DFT (r2SCAN) gives Ca4SiGe3 in #8 a Debye temperature Θ_D from the average sound velocity of 380.2 K. DFT (PBEsol) gives RbLaSe2 in #166 (constrained to the RbLaS2 lattice) a Debye temperature Θ_D from the average sound velocity of 230.5 K. hybrid DFT (HSE06) predicts that NbRhNi2 in #123 has a Debye temperature Θ_D from the average sound velocity of 492.7 K. DFT (PBEsol) predicts that Rh6Zn3Al2Ga in Cmmm has a Debye temperature Θ_D from the average sound velocity of 450.8 K. SevenNet-l3i5 (machine-learned potential) predicts that Mg2ZrCu in P4/mmm has a Debye temperature Θ_D from the average sound velocity of 314.2 K. DFT (PBEsol) gives Lu2GeSe in R-3m a Debye temperature Θ_D from the average sound velocity of 263.5 K. DFT (PBEsol) predicts that Li2CsAsI6 in #148 has a Debye temperature Θ_D from the average sound velocity of 116.6 K. DFT (r2SCAN) gives Cr2N in Pbcn a Debye temperature Θ_D from the average sound velocity of 681.1 K. DFT (r2SCAN) predicts that AuCu2Al in #123 has a Debye temperature Θ_D from the average sound velocity of 301.1 K. DFT (r2SCAN) predicts that KIn3I4 in #65 has a Debye temperature Θ_D from the average sound velocity of 111.2 K. DFT (r2SCAN) gives LuLa3O in #221 a Debye temperature Θ_D from the average sound velocity of 223.4 K. DFT (r2SCAN) predicts that La2GaTe in #166 has a Debye temperature Θ_D from the average sound velocity of 199.7 K. DFT (r2SCAN) predicts that CaCdV2O7 in C2 has a Debye temperature Θ_D from the average sound velocity of 385.5 K. DFT (r2SCAN) gives Ga3Te2Se2 in #12 a Debye temperature Θ_D from the average sound velocity of 218.3 K. DFT (PBEsol) predicts that MgSc2Te4 in #40 has a Debye temperature Θ_D from the average sound velocity of 108.0 K. MACE-MPA-0 (machine-learned potential) predicts that CrCo5 in Amm2 has a Debye temperature Θ_D from the average sound velocity of 502.1 K. PET-OMAD-S (machine-learned potential) gives BaZnIn in #187 a Debye temperature Θ_D from the average sound velocity of 172.1 K. DFT (r2SCAN) gives Be2Sn2P3Bi in #5 a Debye temperature Θ_D from the average sound velocity of 347.3 K. DFT (PBEsol) predicts that IrPd in #141 has a Debye temperature Θ_D from the average sound velocity of 379.4 K. DFT (PBEsol) predicts that Zr2CoPtSi2 in #12 has a Debye temperature Θ_D from the average sound velocity of 476.0 K. DFT (PBEsol) gives La3Ni2Ge2 in #71 a Debye temperature Θ_D from the average sound velocity of 201.2 K. DFT (r2SCAN) predicts that SrNiSeO6 in #149 has a Debye temperature Θ_D from the average sound velocity of 509.1 K. DFT (r2SCAN) predicts that ScIn2Ga2N5 in #44 has a Debye temperature Θ_D from the average sound velocity of 464.1 K. DFT (PBEsol) gives CuAgAsO3 in #7 a Debye temperature Θ_D from the average sound velocity of 275.8 K. DFT (r2SCAN) gives SnSi5C6 in #115 a Debye temperature Θ_D from the average sound velocity of 953.9 K. DFT (r2SCAN) predicts that CsHSb2MoO9 in P21/c has a Debye temperature Θ_D from the average sound velocity of 253.1 K. DFT (r2SCAN) predicts that MgVRh2 in #225 has a Debye temperature Θ_D from the average sound velocity of 280.0 K. DFT (r2SCAN) gives BaAuO2 in #65 a Debye temperature Θ_D from the average sound velocity of 227.1 K. DFT (PBEsol) predicts that Ta2TiGe in Cmcm has a Debye temperature Θ_D from the average sound velocity of 285.5 K. PET-MAD-S 1.6 (machine-learned potential) predicts that In3Ga2P2Sb3 in C2 has a Debye temperature Θ_D from the average sound velocity of 250.5 K. hybrid DFT (HSE06) predicts that Sr2CN2H2 in P-3m1 has a Debye temperature Θ_D from the average sound velocity of 315.0 K. DFT (r2SCAN) predicts that Fr2SnH6 in P-3m1 has a Debye temperature Θ_D from the average sound velocity of 165.3 K.